| formula | symmetry | case | theory | remark | result |
|---|---|---|---|---|---|
| rhombohedral Hf2Nb2WC5 | R3m | substitutional B on the C site (B(C)) (next to 3 Hf and 3 W), 1 out of 20 | TM | - | electronic DOS in a window of about ±0.4 eV centered on the Fermi energy 0.284 states/eV per atom |
| trigonal LiBaAlF6 | P312 | - | SCAN+rVV10 | doubtful: it includes the strain energy of another functional's geometry | enthalpy of formation -3.92 eV per atom |
| imiterite Ag2HgS2 | - | (100) surface, 11.6 Å slab | HSE | - | theoretical E_g^dir 1.738 eV |
| β-USi2 | P6/mmm | - | r²SCAN | - | electronic DOS in a window of about ±0.2 eV centered on the Fermi energy 1.282 states/eV per atom; avg. Fermi velocity v_F 2.498 10⁵ m/s; degree of spin polarisation around E_F 45.55 %; max. atomic spin moment m_s 1.964 Bohr magnetons |
| tetragonal V3Ta2NbC6 | P4mm | neutral Ta monovacancy (v(Ta)) (site 2 of 2), 48-atom cell, μ_i = μ_i(pure element) | r2SCAN+D3(BJ) | - | formation energy E_f 5.52 eV |
| cubic ScZrRuIr | F-43m | (110) surface, 9.1 Å slab | GGA-PBEsol | - | work function Φ 4.28 eV |
| trigonal YInSe3 | P3m1 | substitutional Te on the Se site (Te(Se)) (next to 1 In), 1 out of 27 | rVV10 | - | substitution energy E_sub 0.79 eV |
| Hf2NbVN4 | P3m1 | O substituting for N (next to 3 Nb and 3 V), 1 in 16 | r2SCAN-L | - | electronic DOS in a window of about ±0.4 eV centered on the Fermi energy 0.402 states/eV per atom |
| cubic Ti4MnSe8 | F-43m | - | r²SCAN | without LO-TO splitting | highest-frequency Γ mode without LO–TO splitting 286 cm⁻¹ |
| monoclinic TiSi4C5 | Cm | substitutional P on the C site (P(C)) (site 3 of 5), dopant: P, 10% | GFN1-xTB (tight binding) | - | theoretical maximum bandgap in the neighbourhood of the Fermi energy 1.040 eV; theoretical HOMO-LUMO gap 0.000 eV |
| orthorhombic TaW2Mo | Immm | - | r²SCAN | - | electronic DOS in a window of about ±0.2 eV centered on the Fermi energy 0.385 states/eV per atom; avg. Fermi velocity v_F 7.825 10⁵ m/s |
| CdI2-type SiS2 | - | substitutional Rh on the Si site (Rh(Si)), 1 out of 9 | PET-OMat-S+D3(BJ) (machine-learned potential) | - | substitution energy E_sub 0.56 eV |